Calculated properties

Compound  Theory  Remark  top of the proposed energy profile, referenced to the individually adsorbed reactants [eV]
the reaction NH3* + I* → NH2* + HI* on Al-terminated NiAl(100)  RPBE//rev-vdW-DF2  no saddle, and the path may rise further  2.00
reaction ScBr3* + SiH3* → ScBr2* + SiH3Br* on Sc/Si-terminated ScSi(010) (axes c < a < b)  rev-vdW-DF2  this method missed its lab check; no saddle, and the path may rise further  2.00
reaction TiBr* + H* → Ti* + HBr* on Si/Ti-terminated C54-TiSi2(131) (axes a < b < c)  r²SCAN+rVV10//rev-vdW-DF2  the same calculation in rev-vdW-DF2 missed its lab check; no saddle, and the path may rise further; the top lies below the separated reactants or products  2.08
step in which adsorbed Ti(CH₃)Cl₃ and adsorbed H react to give adsorbed Ti(CH₃)Cl₂ and adsorbed HCl on Si/Ti-terminated Ti₅Si₃(0001)  r²SCAN+rVV10//rev-vdW-DF2  the same calculation in rev-vdW-DF2 missed its lab check; run without spin, with rev-vdW-DF2's change with spin added; the program warned about an electronic state; probably too high; no saddle, and the path may rise further  3.59